| Compound | Symmetry | Case | Functional | Result |
|---|---|---|---|---|
| monoclinic Sr2YNbO6 | P2_1/c, No. 14 | - | r²SCAN+rVV10 | max. AOFM for longitudinal acoustic waves 0.30 10⁻¹⁵ s³/kg; largest Brillouin scattering figure of merit n⁷p²/ρv 28.0 10⁻⁹ m² s/kg; pressure coefficient of the mean refractive index 0.65 10⁻³ per GPa; max. stress optical coefficient (SOC) 4.69 per TPa |
| hexagonal NbMoTe4 | P-6m2, No. 187 | wavelength: 3540, thickness: 10 | DFT (r2SCAN) | ΔR between polarizations at 3540 nm 42 points |
| LuMoO4 | C2/c | (110) surface | DFT (r2SCAN) | surface energy σ 1.21 J/m^2 |
| orthorhombic BaYCuTe3 | Cmcm, No. 63 | - | r²SCAN+rVV10 | heat of formation -1.48 eV atom⁻¹ |
| hexagonal YAgSi | P-62m, No. 189 | start: PBEsol | G₀W₀@PBEsol | G0W0/PBEsol hot-electron lifetime at 2 eV 8.4 fs; PBEsol+G₀W₀ inelastic mean free path (IMFP) of 2 eV electrons 2.6 nm; inelastic lifetime τ of 2 eV holes from PBEsol-based G0W0 6.0 fs; hole λ_inel (2 eV, G₀W₀ on PBEsol) 2.3 nm; PBEsol+G₀W₀ inelastic mean free path (IMFP) of 5 eV electrons 0.6 nm |
| rhombohedral Ca2Hf7O16 | R-3, No. 148 | - | HSE06, on the structure from r²SCAN | optical dielectric constant ε_∞ calculated with HSE06 3.98 |
| LN-type ZnSnO3 | - | temperature: 300, bands: hse06, carriers: electrons, doping: 19 | strained cells' stresses (r²SCAN) | longitudinal elastic constant supplied to AMSET 307 GPa |
| cubic K2MnF6 | - | - | DFT (r2SCAN) | total magnetic moment per atom 0.00 Bohr magnetons per atom |
| tetragonal RbMg4Bi3 | P4/mmm, No. 123 | - | DFT (r2SCAN) | density 5.12 g/cc; energy above the convex hull of competing phases -43 meV atom⁻¹; cohesive energy 2.28 eV atom⁻¹ |
| triclinic BiCuW2O8 | P-1, No. 2 | - | BSE on r²SCAN | O K-edge XLD 4.79 Mb; BSE core-exciton binding energy of the first O K-edge peak 1.4 eV |
| C49-TiSi2 | - | - | DFT (r2SCAN) | ρ(300 K) for 8 nm × 8 nm wire (r2SCAN, SOC-corrected where applicable) 31.4 μΩ cm; electron Drude lifetime τ_D at room temperature from r2SCAN, with spin–orbit correction if any 25.8 fs; phonon contribution to the resistivity at 77 K from Ziman's formula with the r2SCAN functional and any spin-orbit coupling (SOC) correction 1.03 μΩ cm; plasma frequency (r2SCAN, with any SOC correction) 3.32 eV; phonon-limited temperature coefficient of resistivity α (300 K) 0.438 % per K; ρ_max/ρ_min over directions (r2SCAN, SOC-corrected where applicable) 2.85 |
| orthorhombic TiAsTe | Immm, No. 71 | - | r²SCAN+D4 | shear modulus μ 72 GPa; elastic modulus 172 GPa |